Calculated properties

1. As2 Ga7 P1 Sb4 (#44): r²SCAN unit-cell parameter a 4.181 Å, b lattice parameter 4.182 Å, unit-cell parameter c 41.18 Å
2. A15 Nb3Ge (#223), point defect Gd_Nb, 1 in every 24 substituted: PBEsol unit-cell parameter a 5.132 Å, average nearest-neighbor distance at the 14-coordinate dopant site 3.054 Å, volume change per atom 1.607 %
3. Cu2 Ir1 Ni1 Sc4 (#166), point defect Fe_Ni, 1 in every 4 substituted: r²SCAN unit-cell parameter a 4.531 Å, unit-cell parameter c 22.20 Å, average nearest-neighbor distance at the 8-coordinate dopant site 2.745 Å, volume change per atom -0.331 %
4. P1 Pb3 Zr5 (#193): r²SCAN unit-cell parameter a 8.689 Å, unit-cell parameter c 6.043 Å
5. PdWP2 (P63/mmc), C substituting for P, 1 in 16: r²SCAN unit-cell parameter a 3.389 Å, unit-cell parameter c 11.94 Å, average nearest-neighbor distance at the 6-coordinate dopant site 2.359 Å, volume change per atom -1.793 %
6. C2 O1 Zr6 (#58): r²SCAN unit-cell parameter a 5.334 Å, b lattice parameter 5.691 Å, unit-cell parameter c 9.921 Å, volumetric mass density 6.478 g/cm^3, mean nearest-neighbour distance 2.289 Å, minimum interatomic distance 2.267 Å
7. In5P3As2 (C2), Zn substituting for In (site 3 of 3), 1 in 20: r²SCAN unit-cell parameter a 13.32 Å, b lattice parameter 5.957 Å, unit-cell parameter c 9.419 Å, average nearest-neighbor distance at the 4-coordinate dopant site 2.421 Å, volume change per atom -1.308 %
8. Cu2 Ge1 S3 (#44), point defect Zn_Cu, 1 in every 10 substituted: r²SCAN unit-cell parameter a 3.852 Å, b lattice parameter 11.10 Å, unit-cell parameter c 5.209 Å, average nearest-neighbor distance at the 4-coordinate dopant site 2.342 Å, volume change per atom 1.387 %
9. Co2 O7 P2 (#12): HSE06 unit-cell parameter a 6.533 Å, b lattice parameter 8.396 Å, unit-cell parameter c 4.488 Å, volumetric mass density 4.045 g/cm^3, mean nearest-neighbour distance 1.625 Å, β (conventional cell) 103.3 degrees
10. Hf3 O8 Zr1 (#6): r²SCAN unit-cell parameter a 5.550 Å, b lattice parameter 3.325 Å, unit-cell parameter c 6.476 Å
11. chalcopyrite AgInTe2, point defect As_Te, 1 in every 16 substituted: r²SCAN (remark: doubtful: the k-mesh, or the interpolation on it, may be too coarse) unit-cell parameter a 6.498 Å, unit-cell parameter c 12.73 Å
12. 1T-ZrTe2 (#164): rVV10 unit-cell parameter a 4.012 Å, unit-cell parameter c 6.745 Å [measured: a = 3.95, c = 6.63 Å (octahedral, metal-rich sample)]
13. Cu9 Ge1 Zn2 (#123), point defect Cd_Zn, 1 in every 8 substituted: r²SCAN unit-cell parameter a 3.676 Å, unit-cell parameter c 10.83 Å, average nearest-neighbor distance at the 12-coordinate dopant site 2.649 Å, volume change per atom 1.143 %
14. Al5 As2 Sb3 (#8), point defect Se_As (site 1 of 2), 1 in every 6 substituted: r²SCAN unit-cell parameter a 13.95 Å, b lattice parameter 4.270 Å, unit-cell parameter c 10.33 Å, average nearest-neighbor distance at the 4-coordinate dopant site 2.593 Å, volume change per atom 0.315 %
15. K2 Sb2 Se1 Te3 (#1), point defect Br_Te (site 2 of 3), 1 in every 12 substituted: r²SCAN unit-cell parameter a 6.719 Å, b lattice parameter 6.949 Å, unit-cell parameter c 7.620 Å, average nearest-neighbor distance at the 4-coordinate dopant site 3.231 Å, volume change per atom -2.798 %
16. Mn2 O6 Y1 (#162), vanadium substitutional on Mn, 1 in every 6 substituted: r²SCAN unit-cell parameter a 4.896 Å, unit-cell parameter c 4.861 Å, average nearest-neighbor distance at the 6-coordinate dopant site 1.863 Å, volume change per atom 0.399 %
17. Ba1 Si2 (#191), point defect Pd_Si, 1 in every 24 substituted: r²SCAN unit-cell parameter a 4.120 Å, unit-cell parameter c 5.140 Å, average nearest-neighbor distance at the 3-coordinate dopant site 2.375 Å, volume change per atom 0.831 %
18. Fe5Al8 (I-43m), Ga substituting for Al (12-fold site), 1 in 16: r²SCAN unit-cell parameter a 8.774 Å, average nearest-neighbor distance at the 12-coordinate dopant site 2.567 Å, volume change per atom -0.058 %
19. Al1 Ga3 N4 (#42), point defect Sn_Al, 1 in every 4 substituted: r²SCAN unit-cell parameter a 6.387 Å, b lattice parameter 12.77 Å, unit-cell parameter c 9.029 Å, average nearest-neighbor distance at the 4-coordinate dopant site 2.084 Å, volume change per atom 3.389 %
20. Fe1 Si2 (#64), point defect Ru_Fe (site 1 of 2), 1 in every 8 substituted: PBEsol unit-cell parameter a 9.832 Å, b lattice parameter 7.758 Å, unit-cell parameter c 7.805 Å, average nearest-neighbor distance at the 8-coordinate dopant site 2.408 Å, volume change per atom 1.935 %
21. tetragonal zircon BiVO4 (I41/amd), Hf substituting for V, 12.5% Hf: r²SCAN unit-cell parameter a 7.308 Å, unit-cell parameter c 6.492 Å, average nearest-neighbor distance at the 4-coordinate dopant site 1.937 Å, volume change per atom 0.921 %
22. C1 In2 O7 Ta2 (#1), far configuration: r²SCAN unit-cell parameter a 7.129 Å, b lattice parameter 7.200 Å, unit-cell parameter c 7.709 Å, shortest C–C distance 3.372 Å
23. Cu9 In2 Sc1 (#12): r²SCAN unit-cell parameter a 8.536 Å, b lattice parameter 4.928 Å, unit-cell parameter c 8.519 Å
24. Ca3 Co4 Si4 (#121): r²SCAN unit-cell parameter a 7.084 Å, unit-cell parameter c 7.085 Å